Relaxed structures from a DFT study of the reaction Y* + SiBr4(g) → [1 Si in Y's place, with 1 Br adsorbed]* + YBr3(g) at a top Y atom (originally bonded to 5 O) on bare bixbyite Y2O3(111)

They can include metastable forms and reference structures, such as a clean host or a free molecule. Learned potentials proposed many of the starting structures, and made any amorphous part.

A slab (BrO72SiY47), relaxed in r2SCAN+rVV10 with the first 40 atoms held:
121
Lattice="14.9658 0 0 -7.4829 12.9608 0 0 0 27.5" pbc="T T F"
O -0.028 6.558 6
O -1.793 9.699 6
O 1.81 9.658 6
O 3.585 6.307 6.317
O -3.818 6.697 6.316
O 0.222 12.912 6.317
O 9.199 3.11 6.449
O 7.665 6.412 6.45
O 10.955 0.029 6.457
O 5.573 3.434 6.451
O 2.027 3.454 6.459
O 9.457 9.473 6.458
Y -0.003 8.639 6.75
Y 7.278 2.026 6.811
Y 9.565 5.29 6.811
Y 5.596 5.64 6.811
Y -1.866 5.791 6.893
Y 3.394 8.45 6.894
Y -1.538 11.675 6.894
Y 11.103 2.109 7.04
Y 3.754 2.286 7.041
Y 1.62 5.534 7.039
Y 7.582 8.562 7.041
Y -3.504 8.785 7.039
Y 1.873 11.597 7.039
Y 0.318 2.337 7.259
Y -5.621 11.512 7.259
Y 5.294 12.068 7.259
O 1.976 0.774 7.368
O 13.301 1.325 7.368
O 7.161 10.857 7.368
O 5.379 0.816 7.641
O 11.563 4.25 7.64
O 5.496 7.889 7.642
O -0.355 4.382 7.806
O 3.86 10.463 7.805
O -3.515 11.071 7.805
O -1.696 7.598 8.076
O 1.743 7.694 8.076
O -0.058 10.624 8.076
O 7.563 2.306 8.977
O 5.695 5.27 8.979
O 9.215 5.378 9.004
O 10.987 1.919 9.212
O 3.621 2.482 9.21
O 7.826 8.562 9.22
O 2.007 5.135 9.348
O 2.027 12.137 9.294
O 0.279 2.104 9.439
O -4.043 8.647 9.385
O -5.8 11.654 9.447
O 5.514 12.168 9.438
Y 5.562 1.338 9.798
Y 13.13 1.416 9.815
Y 11.028 4.157 9.801
Y 5.82 7.458 9.828
Y 7.174 10.663 9.831
Y 2.124 0.892 9.875
Y 0.012 4.337 10.011
Y 7.456 4.32 10.011
Y -3.74 10.799 10.024
Y 3.74 10.815 10.01
Y 9.117 1.138 10.193
Y 3.935 4.49 10.212
Y 1.83 7.246 10.215
Y 9.388 7.291 10.24
Y -2.102 7.752 10.222
Y 0.312 10.938 10.193
O -2.007 3.521 10.637
O -0.288 6.504 10.637
O 1.984 9.487 10.569
O -1.675 9.945 10.615
O 5.445 9.472 10.659
O -3.45 12.947 10.684
O 7.114 0.075 10.792
O 11.35 6.143 10.814
O 3.951 6.719 10.849
O 5.774 3.222 11.049
O 7.399 6.356 11.057
O 9.286 3.336 11.17
O 13.114 0.993 11.965
O 1.703 1.085 12.011
O 7.532 10.97 11.961
O 9.497 0.329 12.163
O 0.305 4.198 12.211
O -3.97 10.519 12.248
O 3.692 11.106 12.228
O 3.451 4.318 12.343
O 1.641 7.41 12.525
O 9.585 7.73 12.467
O -1.977 7.836 12.697
O 0.316 10.767 12.667
Y 2.194 9.547 12.758
Y -1.852 10.099 12.791
Y 7.486 0.086 12.926
Y -1.644 3.137 12.905
Si 9.347 3.269 12.872
Y -0.238 6.26 12.883
Y 11.257 6.307 12.962
Y 5.591 9.997 12.994
Y -3.982 12.849 12.996
Y 11.472 0.176 13.08
Y 3.722 6.49 13.105
Y 9.017 9.923 13.146
Y 5.389 3.41 13.168
Y 7.638 6.581 13.2
Y 14.939 0.015 13.273
O 7.915 2.513 13.298
O 10.803 2.583 13.263
Y 1.85 2.929 13.279
O 9.346 4.89 13.303
O -1.926 12.196 13.51
O -2.031 5.15 13.587
O 5.731 5.535 13.579
O 3.998 8.59 13.561
O 3.883 1.964 13.729
O 7.256 8.649 13.684
O -0.081 2.082 13.999
O -5.713 11.903 14.024
O 5.619 11.976 14.007
Br 1.75 5.378 15.11

A slab (BrO72SiY47), relaxed in r2SCAN+rVV10 with the first 40 atoms held:
121
Lattice="14.9658 0 0 -7.4829 12.9608 0 0 0 27.5" pbc="T T F"
O -0.028 6.558 6
O -1.793 9.699 6
O 1.81 9.658 6
O 3.585 6.307 6.317
O -3.818 6.697 6.316
O 0.222 12.912 6.317
O 9.199 3.11 6.449
O 7.665 6.412 6.45
O 10.955 0.029 6.457
O 5.573 3.434 6.451
O 2.027 3.454 6.459
O 9.457 9.473 6.458
Y -0.003 8.639 6.75
Y 7.278 2.026 6.811
Y 9.565 5.29 6.811
Y 5.596 5.64 6.811
Y -1.866 5.791 6.893
Y 3.394 8.45 6.894
Y -1.538 11.675 6.894
Y 11.103 2.109 7.04
Y 3.754 2.286 7.041
Y 1.62 5.534 7.039
Y 7.582 8.562 7.041
Y -3.504 8.785 7.039
Y 1.873 11.597 7.039
Y 0.318 2.337 7.259
Y -5.621 11.512 7.259
Y 5.294 12.068 7.259
O 1.976 0.774 7.368
O 13.301 1.325 7.368
O 7.161 10.857 7.368
O 5.379 0.816 7.641
O 11.563 4.25 7.64
O 5.496 7.889 7.642
O -0.355 4.382 7.806
O 3.86 10.463 7.805
O -3.515 11.071 7.805
O -1.696 7.598 8.076
O 1.743 7.694 8.076
O -0.058 10.624 8.076
O 7.559 2.297 8.983
O 5.68 5.261 8.98
O 9.206 5.356 8.998
O 10.988 1.922 9.22
O 3.621 2.494 9.209
O 7.817 8.567 9.215
O 2.02 12.118 9.312
O 0.281 2.107 9.436
O 2.022 5.131 9.352
O -4.051 8.655 9.36
O -5.808 11.659 9.437
O 5.509 12.164 9.451
Y 2.129 0.877 9.829
Y 5.565 1.332 9.798
Y 13.123 1.415 9.822
Y 11.03 4.182 9.824
Y 5.849 7.467 9.807
Y 7.185 10.664 9.872
Y 0.018 4.326 9.999
Y 7.46 4.316 10.013
Y -3.74 10.798 10.027
Y 3.734 10.807 10.021
Y 9.117 1.129 10.201
Y 3.944 4.481 10.22
Y 1.834 7.241 10.197
Y 9.391 7.288 10.224
Y -2.129 7.77 10.21
Y 0.278 10.918 10.214
O -1.991 3.53 10.647
O -0.262 6.514 10.571
O 1.965 9.456 10.613
O -1.705 9.966 10.64
O 4.024 0 10.663
O 5.441 9.463 10.673
O 7.11 0.064 10.797
O 11.339 6.163 10.835
O 3.966 6.738 10.823
O 7.378 6.338 11.049
O 5.752 3.227 11.059
O 9.285 3.341 11.175
O 13.1 1.013 11.976
O 1.684 1.08 11.961
O 7.535 10.965 12.001
O 9.484 0.329 12.176
O 0.322 4.237 12.226
O -4.009 10.565 12.219
O 3.675 11.101 12.242
O 3.429 4.381 12.408
O 9.521 7.752 12.369
O -1.922 7.824 12.524
O 1.672 7.316 12.664
O 0.289 10.739 12.714
Y -0.311 6.316 12.757
Y 2.182 9.548 12.791
Y 7.473 0.047 12.933
Y -1.668 3.169 12.911
Si 9.349 3.299 12.878
Y -1.948 10.072 12.882
Y 3.853 6.554 12.997
Y 5.615 10.014 13.006
Y -3.99 12.835 12.977
Y 11.459 0.187 13.086
Y -3.713 6.461 13.056
Y 1.848 2.854 13.161
Y 5.428 3.404 13.181
Y 7.678 6.596 13.191
Y 14.928 0.001 13.272
O 7.901 2.558 13.302
O 10.797 2.589 13.27
O 9.369 4.918 13.303
Y 9.083 9.89 13.269
O -1.948 12.208 13.496
O -2.036 5.196 13.572
O 5.759 5.53 13.589
O 4.002 8.614 13.589
O 3.874 1.982 13.701
O 7.246 8.644 13.696
O -0.058 2.116 13.987
O -5.72 11.958 14.019
O 5.608 11.995 14.019
Br -3.728 8.703 15.111
